an extra Sn atom in fluorosilicate glass (SiOF) with 7% F, charge +1, mean over cells by r2SCAN (remark: the glass is a bond-switching model) => QTAIM charge of Sn at the transition state of migration 0.90 e, transition-state total magnetic moment for migration 1 μB, first-neighbor distance of Sn at the saddle point for migration 2.42 angstrom, saddle-point strain energy of the amorphous network during migration 0.84 eV
α-Al₂O₃, N interstitial by G0W0 from r2SCAN + r2SCAN relaxation energies (remark: a lower state may be missing; the host's gap may be too narrow; not converged with the cell's size; not checked against measurements) => (0/−) acceptor level above the valence band 4.51 eV
elementary step NH₂* → NH* + H* at the Ni/Si-terminated (111) surface of NiSi by harmonic transition-state theory on rev-vdW-DF2 (remark: this method missed its lab check on barriers) => log10(k1/s⁻¹), forward step, T = 200 °C 3.8, log10(k1/s⁻¹), forward step, T = 300 °C 5.1, log10(k1/s⁻¹), forward step, T = 400 °C 6.0, log10 kb (s⁻¹ per site, unit coverages) at 300 °C 3.8
HfCp2Cl2 adsorbed on hydroxylated anatase TiO2(001), with 4.7 terminal OH per nm², coverage 0.78 × 10¹⁴ cm⁻², molecular state by ωB97M-V//r2SCAN+rVV10 (remark: not checked against measurements; the real surface's reconstruction is left out) => E_ads (negative for stable adsorption) -1.04 eV
rutile TiO₂ with 1 Ti replaced by Ca and 1 oxygen vacancy in a supercell of 8 formula units, lowest-energy arrangement identified, zero stress, space group Cm (No. 8) by PBEsol (remark: not checked against measurements) => lowest Γ-point optical phonon frequency (23-atom cell, no LO-TO splitting) 78 cm-1, highest Γ-point optical phonon frequency (23-atom cell, without LO-TO splitting) 855 cm-1
AP-stacked bilayer PtS₂ along the sliding path from AbC AcB to AbC BaC, with +4% biaxial strain applied, stacking notation starts at the bottom, capitals mark anions by r2SCAN+rVV10 (remark: not checked against measurements) => ideal interlayer shear strength 562 MPa, monolayer 2D elastic constant C11 84.1 N/m, monolayer 2D elastic constant C12 14.0 N/m
reaction Co(CO)2* → Co(CO)* + CO* on Co/Si-terminated CoSi(100) precovered with 8.5 SiCl per nm², supercell area of 1.17 nm² by rev-vdW-DF2 (remark: this method missed its lab check on clean surfaces' barriers; the layer rearranges into a higher form than its reference, and a lower one may exist; the search may have missed a lower arrangement of the layer; only an estimate, as no saddle converged; the clean surface's value is doubtful) => transition-state energy relative to that on the clean surface, both referenced to the gas phase 0.96 eV
the reaction CH3C(CH2)N* → CH3C(CH)N* + H* on Mo(321) by harmonic transition-state theory on r2SCAN+rVV10//rev-vdW-DF2 (remark: the same calculation in rev-vdW-DF2 missed its lab check on barriers) => log10(k1/s⁻¹), forward step, T = 200 °C 9.1, log10(k1/s⁻¹), forward step, T = 300 °C 9.9, log10(k1/s⁻¹), forward step, T = 400 °C 10.5, log10 kb (s⁻¹ per site, unit coverages) at 300 °C 3.1
gas-phase reaction MoF6 + cyclo[CH2SiH2CH2SiH2] → Mo(CH2SiH2CH2SiH2F)F5, second reactant: a molecular model of a carbosilane ring of two Si; surface modeled: a low-k organosilicate by ωB97X-D3(BJ) => activation entropy at 298 K and 1 bar relative to the separated reactants on the singlet surface -176.4 J/(mol K), ΔZPE‡ (singlet, relative to separated reactants) 9.0 kJ/mol
hexagonal Sn₄Au₃Li in P6₃mc, structure optimized with r2SCAN by PBEsol + Boltzmann transport with a constant mean free path (remark: not checked against measurements) => Δρ⊥/ρ0 (orbital, averaged over three axes, Bλ = 100 T·nm) 1.9 %, Δρ⊥/ρ0 (orbital, averaged over three axes, Bλ = 1000 T·nm) 44 %, longitudinal orbital magnetoresistance Δρ/ρ at Bℓ = 100 T nm, averaged over three axes 0.68 %, longitudinal orbital magnetoresistance Δρ/ρ at Bℓ = 1000 T nm, averaged over three axes 10 %
As_Rh substitutional defect 3.3 Å beneath the Si-terminated MnP-type RhSi(011) surface, axes chosen so that b < a < c by rev-vdW-DF2 (remark: this method missed its lab check on pure metals; a whole plane shifted sideways, so it may depend on the slab's size) => ΔE for host + AsH₃(g) → host with As in place of one Rh + 3/2 H₂(g) + Rh(s) 2.11 eV
dipolar dissociation (DD) channel e⁻ + BH₂(OH) → H⁻ + [BH(OH)]⁺ + e⁻ (gas phase) by B2GP-PLYP-D3(BJ)//ωB97X-D3(BJ) (remark: not checked against measurements) => thermochemical reaction threshold ΔE(0 K) 10.76 eV
gas-phase ion-pair formation e⁻ + RhCp(CO)(NCMe) → RhCp(CO)⁻ + MeCN⁺ + e⁻, NCMe: acetonitrile by r2SCAN-D4//ωB97X-D3(BJ) (remark: not checked against measurements) => thermochemical reaction threshold ΔE(0 K) 11.54 eV
gaseous NiCl(cod), name: chloro(1,5-cyclooctadiene)nickel by ωB97M-V//ωB97X-D3(BJ) (remark: not checked against measurements; a ground state's spin is unsure) => ionization energy (adiabatic) 7.36 eV
gas-phase dissociative ionization e⁻ + Ru(CO)(CNMe) → Ru(CO)⁺ + CNMe + 2 e⁻, CNMe: methyl isocyanide by ωB97M-V//ωB97X-D3(BJ) (remark: not checked against measurements; unsure, as CCSD(T) disagrees; a ground state's spin is unsure) => thermochemical reaction threshold ΔE(0 K) 8.90 eV
cubic CoSi₂ in Fm3̄m, CaF2 prototype, biaxial strain εxx = εyy > 0 with σzz = 0, z normal to (111) by PBEsol (remark: past the first instability in r2SCAN) => mean in-plane true stress σ∥ (biaxial ε = 18%) 31.8 GPa, mean in-plane true stress σ∥ (biaxial ε = 20%) 31.9 GPa, mean in-plane true stress σ∥ (biaxial ε = 22%) 31.6 GPa, mean in-plane true stress σ∥ (biaxial ε = 24%) 19.2 GPa
2×1-reconstructed Si₀.₅Ge₀.₅(100) surface, one F per dimer atom, etch step F(g) → F (on its neighbour Ge), with none of the surface's bonds parted (the first reaction of F• near the Ge-Ge back bond of (*Ge)GeF3; once the site has reacted with 2 F2), 1.22 nm² supercell by rev-vdW-DF2//r2SCAN+rVV10 (remark: r2SCAN+rVV10 missed its lab check on barriers; a barrierless path may exist; a lower path may exist; another bond may react more easily; its electronic state is in doubt; one random arrangement of the alloy; semilocal DFT tends to lower or remove radicals' barriers; the etchant has already bound at the start; the saddle may be that of another motion) => barrier height measured from the initial state of the reaction path 0.75 eV, TS energy relative to separated reactants -3.24 eV
dissociative electron attachment to gas-phase MoF₅(NH₂) yielding MoF₄(NH₂)⁻ + F by ωB97M-V//ωB97X-D3(BJ) (remark: not checked against measurements) => thermochemical reaction threshold ΔE(0 K) 0.45 eV
freestanding polar orthorhombic (Pmn2_1) HfO₂ (101) slab with 4 cation layers, indices referred to a 3.4 × 5.1 × 3.8 Å cell, clean surfaces, faces labeled by the as-cut polarization by r2SCAN+rVV10 (remark: not checked against measurements; the film left that phase as it relaxed, and what it became depends on the search) => avg. O bond length (O CN = 2, negative polar face) 2.02 angstrom, average net Bader charge of O with 2 cation neighbors at the P− surface -1.27 e, avg. O bond length (O CN = 3, negative polar face) 2.05 angstrom, average net Bader charge of O with 3 cation neighbors at the P− surface -1.28 e, avg. O bond length (O CN = 4, negative polar face) 2.23 angstrom, average net Bader charge of O with 4 cation neighbors at the P− surface -1.36 e
wurtzite-structure AlN with 6.25% cation-site occupancy by silicon and 2.08% charge-compensating metal-site vacancies, (0001) layer biaxially strained by 0%, one quasi-random Al₄₄Si₃N₄₈ structure, one polar domain by r2SCAN+rVV10 (remark: not checked against measurements) => elastic modulus C11 397 GPa, elastic modulus C12 136 GPa, elastic modulus C13 104 GPa, elastic modulus C33 374 GPa, elastic modulus C44 119 GPa
isolated neutral H–N diatomic system, best candidate found for the electronic ground state by scalar-relativistic r2SCAN => energy of the HOMO with the atoms 0.05 Å apart -8.50 eV, energy of the HOMO with the atoms 0.07 Å apart -8.94 eV, energy of the HOMO with the atoms 0.1 Å apart -9.67 eV, energy of the HOMO with the atoms 0.125 Å apart -10.19 eV, energy of the HOMO with the atoms 0.15 Å apart -10.51 eV, energy of the HOMO with the atoms 0.2 Å apart -10.19 eV
migration of the H atom deeper into tetragonal WSi₂ at its Si-terminated (112) surface, H areal density 1.2 nm⁻², initial state: most stable surface site, final state: most stable subsurface site no deeper than 2.15 Å, no tunneling by BEEF-vdW + harmonic transition-state theory on rescaled rev-vdW-DF2 geometries and vibrations (remark: not checked against measurements) => log₁₀[k(200 °C)/s⁻¹] -7.8, log₁₀[k(300 °C)/s⁻¹] -4.2, log₁₀[k(400 °C)/s⁻¹] -1.6
cubic Rh in Fm3̄m, unsupported 1.71-nm-thick nanosheet with (100) faces, made, thickness 9 ML, temperature 300 K, current direction [001] by PBEsol + non-self-consistent spin-orbit coupling on rescaled r2SCAN geometries (remark: not checked against measurements) => Sharvin conductance per unit width 38.7 G₀/nm, ballistic conductance per unit cross-sectional area 1.76 ×10¹⁵ S/m², area-normalized ballistic conductance relative to bulk 0.753, conductivity relative to bulk at the same constant relaxation time 0.554
cubic C in Fd3̄m, Sn substitutional, charge state 0, 1×10²⁰ defects per cm³ by HSE06 (partly with r2SCAN force constants) + T-matrix and Boltzmann transport (remark: the same calculation in r2SCAN missed its lab check; from a small supercell, whose images affect the defect strongly) => lattice thermal conductivity at 300 K with defect scattering from the mass difference only 566 W/(m·K), lattice thermal conductivity at 300 K with defect scattering from force-constant changes only 1010 W/(m·K)
Si, Cu substitutional, total magnetic moment 0 μB for q = -1 and 1 μB for q = -2 by HISS (remark: the spin is unsure; this method missed its lab check) => (−/2−) double acceptor level above the valence band 1.10 eV, (−/2−) double acceptor level below the conduction band 0.32 eV [experiment: Si (Fd-3m): defect level below the conduction band = 0.16 eV (for Cu, double acceptor, substitutional)]
the gas-phase reaction [Mo(OiPr)4]2 → 2 Mo(OiPr)4 by PBE0-D3(BJ) (remark: not checked against measurements; a ground state's spin is unsure) => enthalpy of dissociation at 298 K 184.4 kJ/mol, molar reaction entropy Δ_rS_m at 298 K and 1 bar 273 J/(mol K)
the gas-phase oxidative addition RhCl(CO) + HI → RhHClI(CO) by transition-state theory with Eckart tunneling on r2SCAN-D4//ωB97X-D3(BJ) (remark: the same calculation in ωB97M-V missed its lab check on rates; needs a change of spin, so may be far slower; overstated, as the saddle lies below the reactants; may be far slower at low pressure) => log10 of the singlet-channel high-pressure limiting rate coefficient in cm³ molecule⁻¹ s⁻¹ at 100 °C -9.6, log10 of the singlet-channel high-pressure limiting rate coefficient in cm³ molecule⁻¹ s⁻¹ at 200 °C -9.5, log10 of the singlet-channel high-pressure limiting rate coefficient in cm³ molecule⁻¹ s⁻¹ at 300 °C -9.5, log10 of the singlet-channel high-pressure limiting rate coefficient in cm³ molecule⁻¹ s⁻¹ at 400 °C -9.5
Si–F bond cleavage in Si(OH)F₂-F by H2O in aqueous solution, associative pathway in pure water, 3 extra explicit H2O by ωB97M-V/SMD//B3LYP-D4 (remark: this method missed its lab check) => Eel(product complex) − Eel(separated reactants) -28.4 kJ/mol
clean tungsten (110) surface, ordered monolayer of the phosphonic acid C12H27O3P (R-PO(OH)2 → RPO3* + H2, R = dodecyl), 4.04 molecules/nm², 2 per cell by rev-vdW-DF2 (remark: this kind of calculation missed its lab check) => z_max(molecules) − z_max(uncoated surface), excluding H atoms 14.3 angstrom
zinc-blende AlP in F-43m, Ti on Al's site, charge +1, no free-carrier scattering, 1e20 defects/cm³ by r2SCAN + T-matrix and Boltzmann transport (remark: this method missed its lab check on dopants that give free carriers; the defect's scattering is probably a little low) => lattice thermal conductivity (LTC) at T = 200 K 86.7 W/(m·K), lattice thermal conductivity (LTC) at T = 400 K 46.5 W/(m·K), lattice thermal conductivity (LTC) at T = 600 K 32.2 W/(m·K)
amorphous SiO2 on rutile SnO2(101), O atom (bonded to 1 Si at 1.63 Å and 1 Sn at 1.94 Å with an angle of 114°; at the interface) in a stack by HSE06 (remark: one small model of the interface) => O IAO charge (ground state) -0.89 e
In-Ga-Zn oxide (amorphous, 1:2:1 metal atomic ratio), O atom (bonded to 2 In and 1 Zn; 2.92 Å from the defect) at an O vacancy holding two H (charge +2; as one H on metal and a hydroxyl; the missing O was bonded to 1 Ga and 3 Zn; nearest metals Zn at 1.8 Å, Zn at 1.9 Å, Zn at 2.1 Å, Ga at 2.4 Å and In at 3.4 Å) by LAK on r2SCAN geometries (remark: such values missed their lab check; a learned potential made the glass) => electric quadrupole coupling constant C_Q of the O-17 nucleus 5.35 MHz